{"formula": "a Ga vacancy near the interface of Al2O3 on GaN(0001)", "case": "6.1 Å into the GaN from interface 1, the Ga face, (0001), of GaN against Al2O3, at a site bonded to 4 N", "xc": "HSE06 hybrid DFT", "remark": "one site in one model; a metastable level; the defect moves or rebonds away from this site; not converged with the cell's size; a broken-symmetry spin state; this method missed its lab check", "transition level above valence band of GaN (+2/+1) [eV]": 1.32, "transition level below conduction band of GaN (+2/+1) [eV]": 1.89, "transition level above valence band of amorphous Al2O3 (+2/+1) [eV]": 1.69, "transition level below conduction band of amorphous Al2O3 (+2/+1) [eV]": 3.74}
{"formula": "O vacancy near the interface of SiO₂ on the polar faces of GaN", "case": "interface 2, GaN (000-1) (N face)/amorphous SiO₂, d = 2.7 Å into the SiO₂, site bonded to 2 Si atoms", "xc": "HISS", "remark": "one site in one model; a metastable level in HSE06; the same calculation in HSE06 missed its lab check", "transition level above valence band of GaN (+1/0) [eV]": 2.99}